DFT results

(111)-oriented CdF$_2$ surface, reaction Cd(NMe2)* + F* → Cd vacancy + CdF(NMe2)(g) at a top Cd atom (originally bonded to 7 F), 1.50 nm^2 surface supercell; RPBE//r²SCAN+rVV10 (remark: not checked against measurements; a state may be metastable); energy cost of releasing the etch product from the surface into the gas phase: 1.59 eV
6-fold site of α-AlF$_3$(01$\bar{1}$2), reaction AlCl3* → Al vacancy + AlCl3(g) at a top Al atom (originally bonded to 6 F), 1.92 nm^2 surface supercell; RPBE//r²SCAN+rVV10 (remark: not checked against measurements; a state may be metastable); energy cost of releasing the etch product from the surface into the gas phase: 1.31 eV
amorphous GaF3, reaction Ga(HCOO)* + 2 F* → Ga vacancy + GaF2(HCOO)(g) at a top Ga atom (originally bonded to 5 F), 1.39 nm² cell; HSE06-D3(BJ)//r²SCAN+rVV10 (remark: not checked against measurements; one site of one small amorphous model); energy cost of releasing the etch product from the surface into the gas phase: 2.75 eV
YF$_3$(010) carrying one additional YF$_3$ formula unit, reaction Y(CH3)* + 2 F* → YF2(CH3)(g) at the added Y atom (originally bonded to 6 F), 1.66 nm^2 surface supercell; ωB97M-V//r²SCAN+rVV10 (remark: not checked against measurements); energy cost of releasing the etch product from the surface into the gas phase: 3.39 eV
(0001)-oriented LaF$_3$ surface, reaction La(dmae)3* → La vacancy + La(dmae)3(g) (dmae = 2-dimethylaminoethoxide) at a top La atom (originally bonded to 9 F), 1.33 nm^2 surface supercell; RPBE//r²SCAN+rVV10 (remark: not checked against measurements; a state may be metastable; crowded by its periodic images); energy cost of releasing the etch product from the surface into the gas phase: 1.25 eV
(001)-oriented SnF$_4$ surface, reaction Sn(THF)2* + 4 F* → Sn vacancy + SnF4(THF)2(g) at a top Sn atom (originally bonded to 6 F), 1.65 nm^2 surface supercell; r²SCAN+rVV10 (remark: not checked against measurements; a state may be metastable); energy cost of releasing the etch product from the surface into the gas phase: 4.20 eV
fluorinated (110) face of rutile-phase SnO$_2$ carrying 9.3 fluorine atoms per square nanometer, reaction SnH4* → Sn vacancy + SnH4(g) at a top Sn atom (originally bonded to 5 O and 1 F), 1.29 nm^2 surface supercell; HSE06-D3(BJ)//r²SCAN+rVV10 (remark: not checked against measurements; a state may be metastable; sensitive to the slab's thickness; the last uptake includes an O atom's return to its site); energy cost of releasing the etch product from the surface into the gas phase: 1.10 eV
fluorinated (111)-oriented slab of bixbyite In$_2$O$_3$ with 3.4 × 10¹⁴ fluorine atoms per cm², reaction In(dmae)3* → In vacancy + In(dmae)3(g) (dmae = 2-dimethylaminoethoxide) at a top In atom (originally bonded to 3 O and 3 F), 1.78 nm^2 surface supercell; rev-vdW-DF2//r²SCAN+rVV10 (remark: not checked against measurements; a state may be metastable; crowded by its periodic images); energy cost of releasing the etch product from the surface into the gas phase: 5.35 eV
fluorinated m-HfO$_2$($\bar{1}$11) with 18.3 F/nm², reaction Hf(NMe2)* + 3 F* → Hf vacancy + HfF3(NMe2)(g) at a top Hf atom (originally bonded to 6 F; already out on the surface, 6.3 Å from its lattice site), rebuilt surface geometry, in-plane cell area 1.31 nm²; rev-vdW-DF2//r²SCAN+rVV10 (remark: not checked against measurements; includes a rearrangement of the surface; the surface has many rebuilt forms, and lower ones may exist; the surface is metastable, as it has a lower form); energy cost of releasing the etch product from the surface into the gas phase: 2.17 eV
amorphous ZrF4, reaction Zr(C2H5)4* → Zr vacancy + Zr(C2H5)4(g) at a top Zr atom (originally bonded to 6 F), 1.39 nm² cell; ωB97M-V//r²SCAN+rVV10 (remark: not checked against measurements; one site of one small amorphous model); energy cost of releasing the etch product from the surface into the gas phase: 2.35 eV
β-PbF$_2$(111) surface, reaction Pb(NMe2)* + F* → Pb vacancy + PbF(NMe2)(g) at a top Pb atom (originally bonded to 7 F), 1.35 nm^2 surface supercell; HSE06-D3(BJ)//r²SCAN+rVV10 (remark: not checked against measurements; may include a rearrangement of the surface; the vacancy's form may be peculiar to r2SCAN+rVV10); energy cost of releasing the etch product from the surface into the gas phase: 2.35 eV
(110)-oriented MgF$_2$ surface, reaction Mg(OiPr)* + F* → Mg vacancy + MgF(OiPr)(g) at a top Mg atom (originally bonded to 5 F), 1.58 nm^2 surface supercell; HSE06-D3(BJ)//r²SCAN+rVV10 (remark: not checked against measurements); energy cost of releasing the etch product from the surface into the gas phase: 6.30 eV